1. orthorhombic Ga8Cu3Ba3 (space group Immm): DFT-r2SCAN hyperbolic spectral bandwidth Δ(ħω) 0.00 eV, average interband dielectric loss factor ε″ over the 800–2500 nm band 34
2. hexagonal Ga6Ni4Y (space group P-6m2): DFT-r2SCAN hyperbolic spectral bandwidth Δ(ħω) 0.00 eV, average interband dielectric loss factor ε″ over the 800–2500 nm band 43
3. tetragonal Pd4LaSrSi4 (space group P4/mmm): DFT-r2SCAN hyperbolic spectral bandwidth Δ(ħω) 0.00 eV, average interband dielectric loss factor ε″ over the 800–2500 nm band 28
4. Sr3InO (space group C2/c): r²SCAN+rVV10 hyperbolic spectral bandwidth Δ(ħω) 0.14 eV, average interband dielectric loss factor ε″ over the 800–2500 nm band 20
5. tetragonal Fe8Si (space group I4/mmm): DFT-r2SCAN hyperbolic spectral bandwidth Δ(ħω) 0.00 eV, average interband dielectric loss factor ε″ over the 800–2500 nm band 39
6. orthorhombic Ga9Ag2Sr3 (space group Immm): DFT-r2SCAN hyperbolic spectral bandwidth Δ(ħω) 0.00 eV, average interband dielectric loss factor ε″ over the 800–2500 nm band 39
7. Sr3Au4Zn2Al2 (space group P-3m1): DFT-r2SCAN hyperbolic spectral bandwidth Δ(ħω) 0.00 eV, average interband dielectric loss factor ε″ over the 800–2500 nm band 26
8. MgPd2Ga2 (space group C2/c): DFT-r2SCAN hyperbolic spectral bandwidth Δ(ħω) 0.00 eV, average interband dielectric loss factor ε″ over the 800–2500 nm band 49
9. Mg4In2Bi (space group Cmcm): DFT-r2SCAN hyperbolic spectral bandwidth Δ(ħω) 0.00 eV, average interband dielectric loss factor ε″ over the 800–2500 nm band 48
10. tetragonal AgPdCa2 (space group P4/mmm): DFT-r2SCAN hyperbolic spectral bandwidth Δ(ħω) 0.00 eV, average interband dielectric loss factor ε″ over the 800–2500 nm band 26
11. monoclinic Au2PdSr2 (space group C2/m): DFT-r2SCAN hyperbolic spectral bandwidth Δ(ħω) 0.00 eV, average interband dielectric loss factor ε″ over the 800–2500 nm band 22
12. Mg4RhPt2 (space group R-3m): DFT-r2SCAN hyperbolic spectral bandwidth Δ(ħω) 0.00 eV, average interband dielectric loss factor ε″ over the 800–2500 nm band 47
13. orthorhombic GaZn2PdBa (space group Imm2): DFT-r2SCAN hyperbolic spectral bandwidth Δ(ħω) 0.00 eV, average interband dielectric loss factor ε″ over the 800–2500 nm band 34
14. orthorhombic RhV3 (space group Immm): DFT-r2SCAN hyperbolic spectral bandwidth Δ(ħω) 0.00 eV, average interband dielectric loss factor ε″ over the 800–2500 nm band 65
15. tetragonal SnIn8 (space group I4/mmm): DFT-r2SCAN hyperbolic spectral bandwidth Δ(ħω) 0.00 eV, average interband dielectric loss factor ε″ over the 800–2500 nm band 49
16. hexagonal ordered V2Sn0.5Ge0.5N (space group P-6m2): DFT-r2SCAN hyperbolic spectral bandwidth Δ(ħω) 0.00 eV, average interband dielectric loss factor ε″ over the 800–2500 nm band 39
17. YScPdPt (space group Amm2): DFT-r2SCAN hyperbolic spectral bandwidth Δ(ħω) 0.00 eV, average interband dielectric loss factor ε″ over the 800–2500 nm band 31
18. Sr2Pt3GeSi4 (space group P-4m2): DFT-r2SCAN hyperbolic spectral bandwidth Δ(ħω) 0.00 eV, average interband dielectric loss factor ε″ over the 800–2500 nm band 36
19. tetragonal AgZr2La (space group P4mm): DFT-r2SCAN hyperbolic spectral bandwidth Δ(ħω) 0.00 eV, average interband dielectric loss factor ε″ over the 800–2500 nm band 50
20. monoclinic Al2Ga2Ag5 (space group C2/m): DFT-r2SCAN hyperbolic spectral bandwidth Δ(ħω) 0.00 eV, average interband dielectric loss factor ε″ over the 800–2500 nm band 61
21. triclinic WNb6Ta2 (space group P-1): DFT-r2SCAN hyperbolic spectral bandwidth Δ(ħω) 0.00 eV, average interband dielectric loss factor ε″ over the 800–2500 nm band 18
22. tetragonal RhNiScSi3 (space group I4/mmm): DFT-r2SCAN hyperbolic spectral bandwidth Δ(ħω) 0.00 eV, average interband dielectric loss factor ε″ over the 800–2500 nm band 32
23. monoclinic Zn3Ir2Ca2 (space group C2/m): DFT-r2SCAN hyperbolic spectral bandwidth Δ(ħω) 0.00 eV, average interband dielectric loss factor ε″ over the 800–2500 nm band 39
24. rhombohedral PtNi6Ca3B2 (space group R-3m): DFT-r2SCAN hyperbolic spectral bandwidth Δ(ħω) 0.00 eV, average interband dielectric loss factor ε″ over the 800–2500 nm band 49
25. tetragonal In5CoYb (space group P4/mmm): DFT-r2SCAN hyperbolic spectral bandwidth Δ(ħω) 0.00 eV, average interband dielectric loss factor ε″ over the 800–2500 nm band 46
26. orthorhombic AuAg2Ba2 (space group Amm2): DFT-r2SCAN hyperbolic spectral bandwidth Δ(ħω) 0.00 eV, average interband dielectric loss factor ε″ over the 800–2500 nm band 28
27. orthorhombic CuZrY (space group Cmcm): DFT-r2SCAN hyperbolic spectral bandwidth Δ(ħω) 0.00 eV, average interband dielectric loss factor ε″ over the 800–2500 nm band 37
28. tetragonal Pt5TiSc4 (space group P4/mmm): DFT-r2SCAN hyperbolic spectral bandwidth Δ(ħω) 0.00 eV, average interband dielectric loss factor ε″ over the 800–2500 nm band 29
29. orthorhombic Ag2PtCa3 (space group Cmmm): DFT-r2SCAN hyperbolic spectral bandwidth Δ(ħω) 0.00 eV, average interband dielectric loss factor ε″ over the 800–2500 nm band 15
30. tetragonal IrNi3La2Si4 (space group P4mm): DFT-r2SCAN hyperbolic spectral bandwidth Δ(ħω) 0.00 eV, average interband dielectric loss factor ε″ over the 800–2500 nm band 38
31. orthorhombic Au3AgBa3 (space group Imm2): DFT-r2SCAN hyperbolic spectral bandwidth Δ(ħω) 0.00 eV, average interband dielectric loss factor ε″ over the 800–2500 nm band 21
32. tetragonal AlZnTiZr (space group P4mm): DFT-r2SCAN hyperbolic spectral bandwidth Δ(ħω) 0.00 eV, average interband dielectric loss factor ε″ over the 800–2500 nm band 40